## OH-terminated amorphous SiO$_{2}$ (4.1 OH nm⁻²), H2 adsorbed on a full inhibitor layer of benzotriazole (bound by benzotriazole + OH* → C6H4N3* + H2O; 2.1 per nm²), A = 1.45 nm² per cell
transition-state theory on ωB97M-V//r2SCAN+rVV10 results
remark: r2SCAN+rVV10 missed its lab check on layers' densities and losses; one patch of a glass that a learned potential made; the slab has a lower form
log10 of the rate coefficient for molecular desorption in s⁻¹ at 150 °C: 12.1
log10 of the rate coefficient for molecular desorption in s⁻¹ at 250 °C: 12.1
log10 of the rate coefficient for molecular desorption in s⁻¹ at 350 °C: 12.1
log10 of the rate coefficient for molecular desorption in s⁻¹ at 450 °C: 12.1

## hydroxylated monoclinic ZrO2(-111), with 4.5 bridging OH per nm², tetrakis(dimethylamido)zirconium adsorbed on a full inhibitor layer of (dimethylamino)trimethylsilane (bound by SiMe3(NMe2) + H* → SiC3H9* + C2H7N; 3.0 per nm²), 1.33 nm² cell
transition-state theory on ωB97M-V//r2SCAN+rVV10 results
remark: not checked against measurements; with estimated vibrations
log10 of the rate coefficient for molecular desorption in s⁻¹ at 150 °C: 10.7
log10 of the rate coefficient for molecular desorption in s⁻¹ at 250 °C: 12.3